Q: What does DFT-r2SCAN give for SrAg2InSn in Imm2?
A: The first-neighbor distance r(Ag–Sn) is 2.71 angstrom, the first-neighbor distance r(Ag–In) is 2.77 angstrom and the first-neighbor distance r(Sr–Sn) is 3.53 angstrom.

Q: What does DFT-r2SCAN give for BaZn2GeSi in I4mm?
A: The first-neighbor distance r(Ge–Si) is 2.51 angstrom, the first-neighbor distance r(Zn–Si) is 2.59 angstrom and the first-neighbor distance r(Ba–Zn) is 3.41 angstrom.

Task: estimate the r2SCAN+rVV10 result for ScUSe4 in P2/m.
Answer: first-neighbor distance r(Sc–Se) 2.70 angstrom and first-neighbor distance r(U–Se) 2.71 angstrom

Task: estimate the DFT-r2SCAN result for Sc3GaO in C2/m.
Answer: first-neighbor distance r(Sc–O) 2.05 angstrom and first-neighbor distance r(Sc–Ga) 2.82 angstrom

Q: What does DFT-r2SCAN give for Zr3CoSi2 in Pnma?
A: The first-neighbor distance r(Co–Si) is 2.31 angstrom, the first-neighbor distance r(Zr–Co) is 2.59 angstrom and the first-neighbor distance r(Zr–Si) is 2.76 angstrom.

Q: What does DFT-r2SCAN give for La2MgAu4Sn in P-3m1?
A: The first-neighbor distance r(Mg–Au) is 2.85 angstrom, the first-neighbor distance r(Au–Sn) is 2.96 angstrom and the first-neighbor distance r(La–Au) is 3.05 angstrom.

Task: estimate the DFT-r2SCAN result for LaY2In9 in P4/mmm.
Answer: In–In nearest-neighbor distance 3.25 angstrom, first-neighbor distance r(Y–In) 3.25 angstrom and first-neighbor distance r(La–In) 3.30 angstrom

Task: estimate the DFT-r2SCAN result for YV2Co2 in I4/mmm.
Answer: first-neighbor distance r(V–Co) 2.32 angstrom and first-neighbor distance r(Y–Co) 3.09 angstrom

Q: What does DFT-r2SCAN give for Zn5Ga in P4/mmm?
A: The Zn–Zn nearest-neighbor distance is 2.70 angstrom and the Ga–Ga nearest-neighbor distance is 2.76 angstrom.

Task: estimate the DFT-r2SCAN result for Ca3AgAl3 in C2/m.
Answer: Al–Al nearest-neighbor distance 2.61 angstrom, first-neighbor distance r(Ag–Al) 2.66 angstrom and first-neighbor distance r(Ca–Al) 3.22 angstrom

Task: estimate the r2SCAN+rVV10 result for Ba2Ag3ZnSb4 in P-4m2.
Answer: first-neighbor distance r(Ag–Sb) 2.73 angstrom, first-neighbor distance r(Zn–Sb) 2.83 angstrom and first-neighbor distance r(Ba–Sb) 3.67 angstrom

Task: estimate the DFT-r2SCAN result for Cs3OsH7 in Fmm2.
Answer: first-neighbor distance r(Os–H) 1.66 angstrom and first-neighbor distance r(Cs–H) 2.88 angstrom

Q: What does DFT-r2SCAN give for SrPu(PO4)2 in C2/m?
A: The first-neighbor distance r(P–O) is 1.50 angstrom, the first-neighbor distance r(Pu–O) is 2.21 angstrom and the first-neighbor distance r(Sr–O) is 2.54 angstrom.

Task: estimate the r2SCAN+U result for calcium manganese pyrophosphate (CaMnP2O7) in P-1.
Answer: first-neighbor distance r(P–O) 1.50 angstrom, first-neighbor distance r(Mn–O) 2.17 angstrom and first-neighbor distance r(Ca–O) 2.32 angstrom

Task: estimate the DFT-r2SCAN result for V6MoRh5 in P2/m.
Answer: V–V nearest-neighbor distance 2.44 angstrom, first-neighbor distance r(V–Rh) 2.51 angstrom and first-neighbor distance r(V–Mo) 2.62 angstrom

Q: What does DFT-r2SCAN give for CaY2Al9 in R-3m?
A: The Al–Al nearest-neighbor distance is 2.71 angstrom, the first-neighbor distance r(Y–Al) is 3.19 angstrom and the first-neighbor distance r(Ca–Al) is 3.23 angstrom.

Task: estimate the DFT-r2SCAN result for Ba5I2O12 in Pnma.
Answer: first-neighbor distance r(I–O) 1.87 angstrom and first-neighbor distance r(Ba–O) 2.56 angstrom

Q: What does DFT-r2SCAN give for Ca3Ta2O8 in Cmce?
A: The first-neighbor distance r(Ta–O) is 1.84 angstrom and the first-neighbor distance r(Ca–O) is 2.27 angstrom.

Task: estimate the DFT-r2SCAN result for Sc5Rh4Zn in P4/mmm.
Answer: first-neighbor distance r(Sc–Rh) 2.77 angstrom and first-neighbor distance r(Sc–Zn) 2.87 angstrom

Q: What does DFT-r2SCAN give for TiNb3Se6 in P6322?
A: The first-neighbor distance r(Ti–Se) is 2.59 angstrom and the first-neighbor distance r(Nb–Se) is 2.61 angstrom.

Task: estimate the DFT-r2SCAN result for La2RhAu3Zn4 in P-4m2.
Answer: first-neighbor distance r(Au–Zn) 2.54 angstrom, first-neighbor distance r(Rh–Zn) 2.54 angstrom and first-neighbor distance r(La–Zn) 3.27 angstrom

Q: What does DFT-r2SCAN give for EuIr4B4 in P42/n?
A: The B–B nearest-neighbor distance is 1.87 angstrom, the first-neighbor distance r(Ir–B) is 2.10 angstrom and the first-neighbor distance r(Eu–B) is 2.90 angstrom.

Task: estimate the DFT-r2SCAN result for Sc8MgC4 in C2/m.
Answer: first-neighbor distance r(Sc–C) 2.27 angstrom and first-neighbor distance r(Sc–Mg) 3.34 angstrom

Task: estimate the r2SCAN+rVV10 result for PaHSI in R3m.
Answer: first-neighbor distance r(Pa–H) 2.29 angstrom, first-neighbor distance r(Pa–S) 2.73 angstrom and first-neighbor distance r(H–I) 3.07 angstrom